r²SCAN predicts that CaLa2Si2 (P4/mbm) has an electrons per atom (filled shells, La 5d) of 2.3, a band centre from the Fermi level (filled shells, La 5d) of -1.59 eV, an electrons per atom (filled shells, La 4f) of 0.1, a band centre from the Fermi level (filled shells, La 4f) of -1.24 eV, an electrons per atom (filled shells, Si 3p) of 3.2 and a band centre from the Fermi level (filled shells, Si 3p) of -1.94 eV.
r²SCAN gives NaGaH3 (P21/c) an electrons per atom (filled shells, Ga 4s) of 1.0, a band centre from the valence band top (filled shells, Ga 4s) of -6.59 eV, an electrons per atom (filled shells, Ga 4p) of 2.3, a band centre from the valence band top (filled shells, Ga 4p) of -1.86 eV, an electrons per atom (filled shells, H 1s) of 1.2 and a band centre from the valence band top (filled shells, H 1s) of -2.91 eV.